First-principles data

crystal & case & method & remark & core-level Si 2p binding-energy shift (relative to the mean line inside the Si without the defect) [eV] \\
\hline
SiO2 on Si(001) under 1.5% biaxial tension & Si atom (bonded to 4 Si at 2.35 to 2.37 Å; 2.6 Å from the defect's centre; 8.7 Å into the Si from the interface) at interstitial H (charge -1; 8.8 Å into the Si from the interface) in a stack & HSE06 ΔSCF & atoms' shifts narrowly missed their lab check; one small model of the interface; the frozen core made Si's shifts 12% too large in test molecules & -0.63 \\